First-principles data

Within r2SCAN meta-GGA, In on the Ti site (In_Ti) (6-fold site) in ε-titanium monoxide (1 out of 18) is found to have an energy of substitution of 5.37 eV.
Within DFT-LDA, Ag substituting for Pd in La2Pd2In (P4/mbm) (1 in 12) is found to have a density of states within about 0.4 eV of the Fermi energy of 0.690 states/eV per atom.
Within r2SCAN meta-GGA, I on the Te site (I_Te) in Ba2AuTe2F2 (P-4m2) (1 out of 8) is found to have a unit-cell edge length a of 4.622 Å, a c of 8.926 Å, a mean distance between the dopant and its 2 nearest neighbours of 3.400 Å and a per-atom volume change ΔV/V0 of 1.913 %.
A neutral Ga antisite on the Al site (Ga_Al) in Y8GaAl2 (P-1) (supercell size: 33 atoms) was studied in GGA-PBEsol (remark: doubtful: it relaxed to a cell whose proportions differ from the given one's by over 8%), where its density of states within about 0.4 eV of the Fermi energy equals 1.054 states/eV per atom.
Within PBEsol+U+SOC, LiCrSe2 (11-20) (R-3m) (7.3 Å thick) (remark: doubtful: it includes the strain energy of another functional's geometry) is found to have a surface energy of 0.82 J/m2.
The (1 0 0) surface plane of Cs2UO4 (cesium uranate) (I4/mmm) (6.5 Å thick) was studied in GGA-PBEsol, where its ionisation energy equals 3.15 eV.
Within AM05, Ru4CoNi3Al8 (I4/mmm) is found to have a density of states within about 0.4 eV of the Fermi energy of 0.260 states/eV per atom.
The (101) surface of Co8Sn (I4/mmm) (9.7 Å film) was studied in HSE06 hybrid DFT (remark: doubtful: the run may have ended in a false, metastable or unconverged electronic or spin state), where its work function equals 3.94 eV.
Within PET-OMat-S (machine-learned potential), Ru on the Fe site (Ru_Fe) in L21 FeCo2Ga (1 out of 8) is found to have an energy of substitution of 1.13 eV.
Within r2SCAN meta-GGA, Hf2TaS4Te2 (P3m1) is found to have a density of states within about 0.4 eV of the Fermi energy of 0.342 states/eV per atom.
RbHgF2Br (0 1 0) (P2_1/m) (4.8 Å thick) was studied in HSE06 hybrid DFT, where its E_vac − E_CBM equals 2.98 eV.
K5AuO2Te (P4/mmm) was studied in HSE06 hybrid DFT, where its E_f equals -1.08 eV per atom.
Within r2SCAN meta-GGA, P on the S site (P_S) in Cd4MnS4Se (I-4) (dopant: P, 8.33%) is found to have a total magnetization of the cell of 14 Bohr magnetons and a largest atomic spin magnetic moment of 4.352 Bohr magnetons.
CdB2GeO6 (R-3) was studied in GW (G₀W₀@r2SCAN), where its calculated largest energy gap near the Fermi level equals 6.059 eV and its calculated energy gap between occupied and unoccupied states equals 6.059 eV.
A sheet of Nb2CSe2 (P-3m1) (1L) was studied in PET-OMat-S (machine-learned potential) (remark: doubtful: it includes the strain energy of another functional's geometry), where its E_f equals -0.78 eV per atom.
Within MS1, a neutral Li vacancy (V_Li) in Li3BaTa4O12 (Im-3) (supercell size: 40 atoms) (remark: doubtful: the average over energy may be far from the value at the Fermi level itself, and can even change the other way) is found to have a density of states within about 0.4 eV of the Fermi energy of 0.106 states/eV per atom.
Sc3Ga2N5 (0 0 1) (Immm) (7.7 Å thick) was studied in r2SCAN meta-GGA, where its surface energy equals 2.81 J/m2.
Within mTASK, Se on the O site (Se_O) (4-fold site) in orthorhombic lanthanum indate (Pnma) (1 out of 24) is found to have a calculated largest energy gap near the Fermi level of 3.885 eV and a calculated energy gap between occupied and unoccupied states of 3.885 eV.
Within GGA-PBEsol, Cd2OS (0 1 0) (Cm) (5.8 Å thick) is found to have an ionisation energy of 5.76 eV.
Within GGA-PBEsol, Li on the Au site (Li_Au) in Ba5Au2Ga (Fmmm) (1 out of 8) is found to have an energy of substitution of 1.63 eV.
Within MACE-MPA-0 (machine-learned potential), Mg4YPt5 (1 0 1) (P4/mmm) (9.8 Å thick) is found to have a surface energy of 1.48 J/m2.
Within PET-OMat-S (machine-learned potential), RuIr4Co3 (P4/mmm) is found to have a volume per atom of 13.0 Å³/atom.
Within GGA-PBEsol, Sn on the Mg site (Sn_Mg) (next to 10 Mg and 2 Ni) in Mg5Ni (P-62m) (1 out of 30) (remark: doubtful) is found to have an energy of substitution of -0.68 eV.
AlOCl (aluminium oxychloride) (Pca2_1) was studied in HSE12s, where its calculated bandgap energy equals 5.83 eV.